When a sheet of MnBiScTe4 is calculated with PBE, the largest spin moment on one atom is 4.228 μB.
We ran r2SCAN on Ag2MnSi2O6 (Fdd2) and found that its largest spin moment on one atom is 4.480 μB.
We ran HSE03 on VCuI2F (C2/m) (at 1.5 GPa) (remark: doubtful: differences from other cells or methods may come from unequal k-meshes, smearings or other settings) and found that its largest spin moment on one atom is 2.089 μB.
When SrBiFeMnO6 (R3) is calculated with PBE+U, the largest spin moment on one atom is 4.274 μB.
When chromium dibromide (CrBr2) (P-1) is calculated with LDA, the largest spin moment on one atom is 4.011 μB.
We ran LDA on Sr2CoVO6 (P4/mmm) (at 4 GPa) (remark: doubtful) and found that its largest spin moment on one atom is 1.417 μB.
When VNbO4 (Cmmm) (at 4 GPa) is calculated with PBE (remark: doubtful), the largest spin moment on one atom is 1.565 μB.
We ran PBE on Ba2SbVO6 (P4/mmm) (spins alternating (100) planes) and found that its largest spin moment on one atom is 1.146 μB and its energy relative to the ferromagnetic start is 64.99 meV per V atom.
When V4MnGeSi2 (I4/mcm) is calculated with PBE, the largest spin moment on one atom is 1.540 μB.
When ScLaBiFeO6 (R3) is calculated with HSE06, the largest spin moment on one atom is 4.185 μB.
When Cr2Ge2O7 (C2/m) is calculated with r2SCAN, the largest spin moment on one atom is 2.870 μB.
When NaNiTaO4 (P4322) is calculated with r2SCAN, the largest spin moment on one atom is 1.690 μB.